Simulation summary

## the reaction Ru(EtCp)(dmpd)* + O* → Ru(EtCp)* + CH3C(CH2)CHC(CH3)CH2O* on Ru(0001), dmpd: 2,4-dimethylpentadienyl
harmonic transition-state theory on optB88-vdW//rev-vdW-DF2 results
remark: the same calculation in rev-vdW-DF2 missed its lab check on barriers; the path may rise further; a lower path, on which other bonds change too, may exist; only an estimate, as no saddle converged
log10 of the backward rate constant in s⁻¹ (300 °C, per site at unit coverages): -12.1

## zincite (zinc oxide), Cu incorporated on the Zn sublattice neighboring N incorporated on the O sublattice, charge +2, spin 1, about Cs symmetry, nucleus: O with 4 Zn at 1.94 to 1.97 Å, 2.89 Å from the atom with the most spin, mean of 2 alike
HSE06 results
net p spin on the atom (in its PAW sphere): 0.009 electrons

## Al2O3, recoiling Al atom, corundum structure, bonded to 6 O, 190-atom cell at 0 K, kicked along [1 -0.81 -0.19 -0.49], 39° from pointing at a bonded neighbour, on a line that passes 0.7 Å from the Al atom 3.1 Å ahead
r2SCAN molecular dynamics results
remark: this method missed its lab check in oxides
threshold displacement energy (for any lasting damage): 53.8 eV
threshold displacement energy (for a Frenkel pair, not necessarily of the struck atom): 53.8 eV

## O-site N in amorphous In-Ga mixed oxide ([In]:[Ga] = 2:1), on a fourfold-coordinated O site with Ga (1.92, 1.93 Å) and In (2.12, 2.17 Å) neighbors in the defect-free host
r²SCAN results
remark: a learned potential made the glass; not checked against measurements, and a related check on crystals missed; one site in one model
reaction energy of filling the O vacancy (negative if favourable) (from ½N2, charge 0 when empty and -1 when filled, Fermi level at the conduction band minimum): -0.20 eV
reaction energy of filling the O vacancy (negative if favourable) (from ½N2, charge +2 when empty and -1 when filled, Fermi level at the conduction band minimum): 0.68 eV

## amorphous In-Ga oxide (In:Ga = 1:1), O atom (bonded to 4 In; 2.99 Å from the defect) at an O vacancy holding one H (charge +1; as H on metal; the missing O was bonded to 3 In and 1 Ga; nearest metals Ga at 1.8 Å, In at 2.3 Å, In at 2.4 Å, Ga at 3.2 Å and In at 3.3 Å)
HSE06 on r2SCAN geometries results
remark: such values missed their lab check; a learned potential made the glass
quadrupole coupling C_Q of ¹⁷O: 4.58 MHz

## Mo(111) surface reaction cyclo[CH₂CH₂CHCHCH]* → HCp* + H* (HCp = cyclopentadiene)
optB88-vdW//rev-vdW-DF2 results
remark: not checked against measurements
reaction energy (each species adsorbed separately): -0.32 eV

## bare monoclinic HfO2(001), surface O atom (bonded to 3 Hf; 1.7 Å below the surface's top heavy atom; one of 4 alike)
PBEsol ΔSCF on r2SCAN+rVV10 geometries results
remark: its lab check passed, but had no case like this; the surface is metastable, as it has a lower form
core-level O 1s binding energy (from the vacuum level, calibrated to one measured line): 536.46 eV
core-level O 1s binding-energy shift (relative to the substrate's own line): 0.28 eV

## beta-gallium oxide (C2/m), Ge incorporated on the Ga sublattice neighboring the Ga vacancy, charge -1, spin 1/2, on the Ga site with 4 O at a mean 1.84 Å and the Ga site with 4 O at a mean 1.84 Å, about Cs symmetry, nucleus: Ga with 4 O at 1.83 to 1.87 Å, 4.14 Å from the atom with the most spin, mean of 2 alike
HSE06 results
remark: this charge is never the stable one; the sign means little, as η is near 1
quadrupole coupling eQVzz/h of ⁶⁹Ga: 16.2 MHz
field-gradient asymmetry η: 0.96

## gas-phase reaction HfCl4 + SiF(OH)(OSiH3)2 → Hf(OSiF(OSiH3)2)Cl3 + HCl, second reactant: a molecular model of a silanol beside a fluoride; surface modeled: silica
ωB97X-D3(BJ) results
Hf-O distance (new bond in the first product): 1.92 Å
Hf-O Mayer bond order (new bond in the first product): 1.07
Hirshfeld charge on the Hf in the first product: 0.71 e
H-Cl distance (new bond in the second product): 1.28 Å
H-Cl Mayer bond order (new bond in the second product): 0.99

## GaAs (F-43m), interstitial H at the Ga core of the 90° Shockley partial, Burgers vector 1/6⟨112⟩, line along ⟨110⟩, glide plane (111), core structure: glide set, with the double-period reconstruction, one defect per 16.0 Å of line
dielectric-dependent r2SCAN hybrid on r2SCAN geometries results
remark: the same calculation in r2SCAN missed its lab check in Si; includes the potential of a charged line, which depends on the cell
binding energy to the dislocation (positive if they attract, charge +1): 1.59 eV

## H_i in a-Ga-Zn-O (Ga:Zn = 1:1), realization no. 7 of the 162-atom cell, electron chemical potential at the CBM, atomic reference ½H₂
HSE06 results
remark: a learned potential made the glass; the activation energy is too high, to judge by measurements
lowest formation energy plus long-range migration barrier (charge +1): 0.92 eV

## α-cristobalite SiO2(101) with 4.9 single silanols per nm², reaction O-Hf(C5H5)(NMe2)2* + NH3 → O-Hf(C5H5)(NH2)(NMe2)* + HNMe2 (co-reactant's ligand exchange; following O-H* + HfCp(NMe2)3 → O-Hf(C5H5)(NMe2)2* + HNMe2; the grafted Hf is bonded to one O of the surface), 1.63 nm² cell
r2SCAN+rVV10 results
remark: not checked against measurements; other bonds change too
reaction energy (from the separated reactants to the separated products): 0.14 eV
reaction energy (from the separated reactants to the adsorbed products, before desorption): -0.38 eV
desorption energy of the gaseous product: 0.52 eV

## boron nitride (F4̄3m), 30° Shockley partials, Burgers vector 1/6⟨112⟩, line along ⟨110⟩, glide plane (111), core structure: shuffle set, without the glide set's core column, dipole array with cores 12 Å apart
dielectric-dependent r2SCAN hybrid on r2SCAN geometries results
remark: the same calculation in HSE06 missed its lab check
highest filled level above the bulk valence band (over both cores, with a bulk gap of 6.68 eV): 0.55 eV
lowest empty level above the bulk valence band (over both cores, with a bulk gap of 6.68 eV): 3.53 eV

## gaseous CuO2, name: copper dioxide
ωB97M-V//ωB97X-D3(BJ) results
remark: not checked against measurements; the double hybrid and the other functionals disagree
anion vertical detachment energy: 3.33 eV

## gas-phase reaction Zr(SiMe3)(NMe2)3 → Zr(NMe2)3 + SiMe3
ωB97M-V//PBE0-D3(BJ) results
remark: not checked against measurements
bond dissociation enthalpy at 298 K: 270.6 kJ/mol
Gibbs energy of reaction at 298 K and 1 bar: 215 kJ/mol
Gibbs energy of reaction at 500 K and 1 bar: 175 kJ/mol
Gibbs energy of reaction at 700 K and 1 bar: 136 kJ/mol

## NaAuGe (Imm2), crystal structure from r²SCAN, cell edges a, b, c in order of increasing length
r²SCAN results
mean Fermi velocity: 8.44 ×10⁵ m/s

## amorphous In-Ga-Zn oxide (In:Ga:Zn = 1:1:4), Zn atom (bonded to 4 O; 2.45 Å from the defect) at interstitial H (charge +1; as a hydroxyl; nearest metals Zn at 2.5 Å, Zn at 2.5 Å, In at 2.6 Å, Zn at 2.7 Å and In at 2.7 Å)
r²SCAN results
remark: such values missed their lab check; a learned potential made the glass; includes a lasting rearrangement of the glass
quadrupole coupling C_Q of ⁶⁷Zn: -15.4 MHz
field-gradient asymmetry η: 0.57

## SiMe3(NMe2) adsorbed on bare Pd(111), coverage 0.95 per nm², intact
vdW-DF2 results
remark: the same calculation in r2SCAN+rVV10 missed its lab check
adsorption energy (negative if bound): -0.89 eV

## gaseous Ga(OEt), name: ethoxogallium
ωB97M-V without VV10//ωB97X-D3(BJ) results
remark: not checked against measurements
mean static electronic polarizability: 9.50 Å³

## free-standing 2H-MoTe₂ ML with Ta at one Mo site and an H atom adsorbed beside it
r2SCAN+rVV10 + SOC results
remark: the same atoms are lower as another defect; such values missed their lab check
transition level above valence band (0/-1): 1.29 eV
transition level below conduction band (0/-1): -0.25 eV
transition level relative to the vacuum level (0/-1): -3.66 eV

## Co₄SnSb₁₂ (Im3̄), r2SCAN lattice parameters and atomic positions
HSE06 results
mean Fermi velocity: 6.04 ×10⁵ m/s

## Al on Zr's site in a stack of orthorhombic Hf0.5Zr0.5O2 between W(001) electrodes, 8.0 Å from the electrode's outer plane at interface 2, in the orthorhombic Hf0.5Zr0.5O2, at a site bonded to 7 O, 7.5×10¹³ per cm²
r²SCAN results
remark: one site in one model; not checked against measurements
formation energy at the electrode's Fermi level (against fcc Al and hcp Zr): 1.81 eV

## the reaction Ta(CH3)Cl2* → Ta(CH3)Cl* + Cl* on Si-terminated TaSi2(10-12)
harmonic transition-state theory on r2SCAN+rVV10//rev-vdW-DF2 results
remark: the same calculation in rev-vdW-DF2 missed its lab check on barriers; the surface itself rearranges
log10 of the forward rate constant in s⁻¹ (200 °C): 6.4
log10 of the forward rate constant in s⁻¹ (300 °C): 7.6
log10 of the forward rate constant in s⁻¹ (400 °C): 8.4

## the reaction SiH* → H* + Si* on Ni/Si-terminated NiSi(111)
optB88-vdW//rev-vdW-DF2 results
remark: not checked against measurements
reaction energy (each species adsorbed separately): -0.27 eV